First-principles data

PBE0-D3(BJ)//ωB97X-D3(BJ) run on product complex for NH3 + SiF(OSiH3)3 → HF + Si(NH2)(OSiH3)3 in the gas phase, singlet; second reactant: a molecular model of a fluoride; surface modeled: silica (remark: not checked against measurements) finished: enthalpy at 298 K relative to the separated reactants = 33.7 kJ/mol